formula & symmetry & case & functional & remark & result & observed \\
\hline
reduced-density amorphous InGaZnO$_{4}$ (ρ = 5.24 g cm⁻³) & - & H atom (neighbours Zn at 1.60 Å (which has 3 O); nearest O at 2.71 and 2.73 Å) at interstitial H (charge -1; as H on metal; nearest metals Zn at 1.6 Å, Zn at 2.6 Å, Ga at 2.7 Å, Zn at 3.1 Å and In at 3.1 Å) & LAK on r2SCAN geometries & such values missed their lab check, which had only other elements; a learned potential made the glass; usually not the lowest form at this charge & ²H NMR quadrupolar coupling parameter C_Q 0.058 MHz; EFG asymmetry parameter η 0.04 & - \\
Hf$_{0.5}$Zr$_{0.5}$O$_{2}$ (Pca2₁) & - & (111) film at +3% biaxial strain, one quasi-random Hf16Zr16O64 cell, uniform polarization reversal with the polar and spacer layers swapping roles & r²SCAN & not checked against measurements & spontaneous polarization P$_{s}$ (half the switched charge along c) 40.7 μC cm⁻² & - \\
MgIr$_{3}$Si$_{7}$ & R$\bar{3}$c & r2SCAN structure & r2SCAN+SOC + Boltzmann transport with a constant mean free path & the same calculation in r2SCAN missed its lab check & ordinary Hall effect (OHE) coefficient in a weak a-axis magnetic field at 295 K (negative for electrons) 6.18 ×10⁻¹⁰ m³/C; ordinary Hall resistivity per unit field ρ$_{H}$/B at 295 K for weak B along c (negative for electron-like conduction) 9.49 ×10⁻¹⁰ m³/C; ordinary R$_{H}$ at 295 K (low-field limit, directional average, negative if electron-like) 7.28 ×10⁻¹⁰ m³/C & - \\
SiH$_{2}$CH$_{3}$* → SiHCH$_{3}$* + H* on the Si-terminated TaSi$_{2}$(10$\bar{1}$2) surface & - & - & RPBE//rev-vdW-DF2 & not checked against measurements; the surface itself rearranges & reaction energy with each species adsorbed separately -0.27 eV & - \\
a free-standing (110) film of 8 cation layers cut from polar orthorhombic (Pca21) ZrO2 & - & polar axis c, with 1 × (3 O replaced by 2 N) on each face per 37 Å² cell & one-shot HSE06 on r2SCAN+rVV10 orbitals and geometries & not checked against measurements & surface energy γ (mean of both faces, relative to the crystal and free NH3 and H2O at 0 K) 3.3 J/m2; energy above the monoclinic bulk (space group P21/c), with NH$_{3}$ and H$_{2}$O referenced to the free molecules at 0 K 1025.4 meV per cation; E$_{rel}$ of the parent crystal (reference: bulk monoclinic P21/c) 62.4 meV per cation; energy of the substituted film plus released H$_{2}$O minus that of the bare film plus consumed NH$_{3}$, per 3 O replaced by 2 N 4.151 eV; IP − IP_bare (each from the bulk valence band edge and averaged over both faces) -0.15 eV & - \\
defect pyrochlore CaSnO$_{3}$ & - & stress-free, space group Fd-3m & HSE06 on r2SCAN+rVV10 geometries & not checked against measurements; the defect-pyrochlore cell's phonons weren't tested & theoretical VBM–CBM gap 1.5 eV & - \\
gas-phase reaction Al(iPr-amd)I2 → Al(iPr-amd)I + I & - & iPr-amd: N,N'-diisopropylacetamidinate & a collision-limit estimate on ωB97M-V//PBE0-D3(BJ) with Lindemann falloff & not checked against measurements & log k upper limit (base 10, k in s⁻¹) at 300 °C and 100 Pa N$_{2}$ -16.2 & - \\
one K atom on free-standing graphene with a divacancy whose 4 rim atoms each carry one H & - & where it lands & r2SCAN+rVV10 & - & Bader effective charge of K, positive for electron loss 0.91 e; minimum K–C distance 2.86 angstrom & - \\
LaPdO₃ & #62 & r2SCAN structure, axes c < a < b & LAK & - & ballistic conductance per unit area across the (001) plane 0.484 ×10¹⁵ S/m²; ballistic conductance per unit area across the (100) plane 0.515 ×10¹⁵ S/m²; ballistic conductance per unit area across the (010) plane 0.227 ×10¹⁵ S/m²; ballistic conductance per unit area across the (110) plane 0.428 ×10¹⁵ S/m²; ballistic conductance per unit area across the (101) plane 0.425 ×10¹⁵ S/m²; ballistic conductance per unit area across the (011) plane 0.408 ×10¹⁵ S/m² & - \\
amorphous SiO$_{2}$ surface with an OH density of 4.1 nm⁻² & - & reaction O-H* + MoO2Cl2 → O-MoO2Cl* + HCl at a full inhibitor layer of tris(dimethylamino)(methyl)silane (bound by SiMe(NMe2)3 + H* → SiC5H15N2* + C2H7N; 1.4 per nm²), 1.45 nm² cell & rev-vdW-DF2//r2SCAN+rVV10 & not checked against measurements; one patch of a glass that a learned potential made; the slab has a lower form & TS energy relative to separated reactants 0.18 eV; activation barrier from the adsorbed state 0.67 eV; ΔE$_{rxn}$ (separated reactants → adsorbed products) 0.12 eV; overall energy change of reaction from isolated reactants to isolated products 0.19 eV & - \\
gas-phase addition of H$_{2}$O to Nb((CH$_{3}$)$_{3}$CN)(N(CH$_{3}$)$_{2}$)3 to give Nb((CH$_{3}$)$_{3}$CNH)(N(CH$_{3}$)$_{2}$)3(OH) (with H$_{2}$O as the second reactant) & - & - & transition-state theory with Eckart tunneling on r2SCAN-D4//ωB97X-D3(BJ) & not checked against measurements; may be far slower at low pressure & log₁₀ of the rate coefficient in cm³ molecule⁻¹ s⁻¹ at 100 °C in the high-pressure limit -15.2; log₁₀ of the rate coefficient in cm³ molecule⁻¹ s⁻¹ at 200 °C in the high-pressure limit -14.8; log₁₀ of the rate coefficient in cm³ molecule⁻¹ s⁻¹ at 300 °C in the high-pressure limit -14.6; log₁₀ of the rate coefficient in cm³ molecule⁻¹ s⁻¹ at 400 °C in the high-pressure limit -14.3 & - \\
two-atom system of uncharged As and Pt in free space & - & lowest electronic state found, head-on collision, by centre-of-mass energy & scalar-relativistic r2SCAN & not checked against measurements; lacks spin-orbit coupling, which matters here & minimum internuclear distance at a collision energy of 1 eV 1.726 angstrom; minimum internuclear distance at a collision energy of 3 eV 1.674 angstrom; minimum internuclear distance at a collision energy of 10 eV 1.554 angstrom; minimum internuclear distance at a collision energy of 30 eV 1.380 angstrom; minimum internuclear distance at a collision energy of 100 eV 1.147 angstrom & - \\
reaction Ni(acac)2* → Ni(CH3C(O)CC(CH3)O)(acac)* + H* on Al/Ni-terminated NiAl(110) precovered with 2.4 CH3 per nm² & - & 1.64 nm² cell, acac: acetylacetonate & harmonic transition-state theory on RPBE//rev-vdW-DF2 & may be too fast, as any rise to the separated fragments isn't counted; the reactant is unbound in this method, so this means little & decadic logarithm of the forward rate coefficient in s⁻¹ at 200 °C -11.9; decadic logarithm of the forward rate coefficient in s⁻¹ at 300 °C -7.8; decadic logarithm of the forward rate coefficient in s⁻¹ at 400 °C -4.9 & - \\
LaSi$_{2}$ & I4$_{1}$/amd & interstitial Si (Si$_\text{i}$) & r²SCAN & not checked against measurements; a lower path may exist & migration volume in the basal plane 0.1 Å3; Vineyard prefactor of the jump rate, basal-plane hop 15 THz; absolute value of the imaginary vibrational frequency at the transition state for diffusion within the basal plane 1.9 THz & - \\
aqueous [MoO$_{2}$(C$_{2}$O$_{4}$)(H$_{2}$O)$_{2}$] complex & - & distorted octahedral, singlet, ligand bound by 2 carboxyl O; ligand, in any protonation state: oxalate & B3LYP-D4/C-PCM with no outer waters & - & minimum Mo–O_carboxyl bond distance 1.998 angstrom; length of the longest molybdenum–carboxyl oxygen bond 2.127 angstrom; shortest bond length from Mo to oxo 1.687 Å; longest bond length from Mo to oxo 1.698 Å; length of the shortest Mo–OH₂ bond 2.129 angstrom; longest Mo–OH2 bond length 2.296 angstrom & - \\
dissociative electron capture by gaseous SO$_{2}$Br to give SOBr + O⁻ & - & - & ωB97M-V//ωB97X-D3(BJ) & not checked against measurements & 0 K thermochemical threshold energy 2.22 eV & - \\
the reaction SiF3N(CH3)2* → N(CH3)2* + SiF3* on Si-terminated NbSi2(10-12) & - & - & harmonic transition-state theory on r2SCAN+rVV10//rev-vdW-DF2 & the same calculation in rev-vdW-DF2 missed its lab check on barriers; DFT didn't follow the whole path & decadic logarithm of the forward rate coefficient in s⁻¹ at 200 °C 5.8; decadic logarithm of the forward rate coefficient in s⁻¹ at 300 °C 6.8; decadic logarithm of the forward rate coefficient in s⁻¹ at 400 °C 7.5; log10 k$_{b}$ (s⁻¹ per site, unit coverages) at 300 °C 1.1; log10 γ at 300 °C, γ = reaction probability per gas-surface collision -5.6 & - \\
a shorted capacitor of tetragonal (P4mm) PbTiO3 (001) between SrO-ended SrRuO3(001) electrodes & - & 17 cation planes thick, ending in TiO2, cubic perovskite SrRuO3 strained to fit the film, abrupt single-domain model, with Hf in place of all the outermost cations at its top interface, polarized away from the top interface & LDA on r2SCAN+rVV10 geometries & not checked against measurements; sensitive to spin; carriers spilled into the film in r2SCAN+rVV10, so barriers and fields reflect a pinned band edge, not the interface; sensitive to spin in the reference capacitor; carriers spilled into the film in r2SCAN+rVV10, so barriers and fields reflect a pinned band edge, not the interface in the reference capacitor & ΔΦ$_{Bn}$ (top interface, vs. stoichiometric interface) -0.37 eV & - \\
Σ41 (338)[1-10] symmetric tilt grain boundary in bcc W & - & - & PBEsol + Landauer transport & the same calculation in r2SCAN missed its lab check & areal resistance 1.12 fΩ m²; mean electron reflectivity 51.2 %; Landauer conductance per unit cross-sectional area 0.4563 ×10¹⁵ S/m² & - \\
amorphous indium gallium zinc oxide with an atomic ratio of In:Ga:Zn = 1:3:6 & - & Ga atom (neighbours O at 1.78, 1.81, 1.87 and 1.92 Å; nearest metal Zn at 2.84 Å), defect-free, quenched sample 2 & r2SCAN ΔSCF & not checked against measurements; a learned potential made the glass & XPS chemical shift ΔE$_{b}$ of the Ga 2p level relative to its mean in the defect-free film 0.36 eV & - \\
Ru & - & Si–vacancy pair (V$_\text{Ru}$–Si$_\text{Ru}$), in the lowest form on its migration path & r²SCAN & a rival form or path lies close; the same calculation in PBEsol missed its lab check & minimum principal component of the elastic dipole tensor (positive = expansive) -13.0 eV; P$_{2}$, elastic dipole tensor eigenvalue with P$_{1}$ ≤ P$_{2}$ ≤ P$_{3}$ (positive for expansion) -10.8 eV; maximum eigenvalue of the elastic dipole tensor P$_{ij}$ (positive = expansive) -7.5 eV & - \\
amorphous HfO$_{2}$ surface with an OH density of 6.7 nm⁻² & - & (tert-butyl)(dimethylamino)dimethylsilane adsorbed, 1.19 nm² cell & transition-state theory on rev-vdW-DF2//r2SCAN+rVV10 & not checked against measurements; one patch of a glass that a learned potential made & activation energy for molecular desorption from the Arrhenius equation at 250 °C 0.86 eV; decadic logarithm of the molecular desorption rate constant in s⁻¹ at 150 °C 9.0; decadic logarithm of the molecular desorption rate constant in s⁻¹ at 250 °C 11.0; decadic logarithm of the molecular desorption rate constant in s⁻¹ at 350 °C 12.3 & - \\
vapor-phase elimination of atomic Br from NBr$_{2}$ to give NBr & - & - & PBE0-D3(BJ)//ωB97X-D3(BJ) & not checked against measurements & bond dissociation energy (BDE) at 0 K 1.62 eV & - \\
2H-MoS2 & P63/mmc & Ta on Mo's site, 2H polytype, at the measured lattice, charge -1, atom: S with 2 Mo at 2.41 Å and 1 Ta at 2.44 Å, 2.4 Å from the defect & r²SCAN & - & net Bader charge on S in the ground state -0.72 e; Bader charge difference Δq of S (defective minus pristine crystal) -0.10 e & - \\
CsCl-type LuAu & - & - & GGA-PBEsol & - & a-axis length 3.478 angstrom & a = 3.495 Å (CsCl type, 298 K) \\
overlayer of Al$_{2}$O$_{3}$ on (001)-oriented GaAs terminated by arsenic atoms & - & O atom (bonded to 3 Al at 1.79 to 1.92 Å; 3.9 Å into the amorphous Al2O3 from the interface) in a stack & PBEsol ΔSCF on HSE06 geometries & atoms' shifts narrowly missed their lab check; one small model of the interface & O 1s BE shift (reference: mean peak position inside the amorphous Al$_{2}$O$_{3}$ film) -0.54 eV; O 1s XPS shift (initial-state part, referenced to the average peak position inside the amorphous Al$_{2}$O$_{3}$ film) -0.40 eV; final-state contribution to the O 1s core-level shift relative to the mean line inside the amorphous Al$_{2}$O$_{3}$ -0.14 eV & - \\
Cu & Fm$\bar{3}$m & W_Cu-O_i pair, 108-site supercell, 1.90 Å apart, sharing 4 host neighbours, O beside 5 Cu & RPBE on rescaled r2SCAN geometries & not checked against measurements & binding energy E$_{b}$ (positive values indicate an attractive interaction) 0.726 eV & - \\
Si(100)-(2×1), with one OH and one H on each dimer, and every OH on the same side of the row & - & C atom (bonded to 3 H and N; one of 10 alike) of intact adsorbed Ta(NMe2)5, coverage 0.85 per nm² & r2SCAN on r2SCAN+rVV10 geometries & - & net Bader charge of the carbon atom in the ground state 0.52 e; QTAIM charge of C in the presence of the core hole, including the hole's charge -0.75 e; extra electrons in the adsorbate's Bader volumes with the core hole relative to the ground state (overestimate of charge transfer) 0.10; range (max − min) of C 1s shifts over like atoms in the initial-state approximation 0.57 eV & - \\
Ru on Mo's site in free-standing monolayer 2H-MoTe2 & - & - & r2SCAN+rVV10 & a lower bound, as the guest's own compounds aren't counted; not checked against measurements & E$_{f}$(q = 0), Mo-rich, μ_Ru = μ(hcp Ru) 1.16 eV; E$_{f}$(q = 0), Te-rich, μ_Ru = μ(hcp Ru) 0.49 eV & - \\
H_ad on free-standing ML 2H-WSe$_{2}$ & - & - & dielectric-dependent range-separated hybrid r2SCAN & - & preferred charge state when the Fermi level lies at the middle of the band gap 0.00 e; most positive thermodynamically stable charge 1 e; lower limit of the stable charge-state range -1 e & - \\
Cu_2 cluster on TiN(111) with F at 100% of the next-layer N sites & - & lowest form found, unreacted with the surface & r2SCAN+rVV10 & this method missed its lab check; an idealized termination & energy per atom to break the cluster up completely into isolated adatoms on the surface 1.18 eV; single-atom removal energy, referenced to an isolated adatom on the surface 2.37 eV; energy per metal atom referenced to the bulk phase of the metal 2.74 eV; per-atom atomisation energy of the adsorbed cluster into gas-phase atoms, leaving the clean slab 1.40 eV & - \\
free-standing (100) slab of tetragonal (P42/nmc) Hf$_{0.5}$Zr$_{0.5}$O$_{2}$ with 8 cation layers & - & indexed on a 3.6 × 3.6 × 5.2 Å cell, Hf and Zr in alternate planes, with 3 × (O replaced by NH) on each face per 37 Å² cell & one-shot HSE06 on r2SCAN+rVV10 orbitals and geometries & not checked against measurements & E$_{rel}$ of the parent crystal (reference: bulk monoclinic P21/c) 125.5 meV per cation & - \\